First-principles data

| Crystal | Case | Functional | Density of states within about 0.4 eV of the Fermi level [states/eV per atom] |
|---|---|---|---|
| r-Al₂Ti | Mg_{Ti} defect, doped with 12.5% magnesium | PBEsol | 0.454 |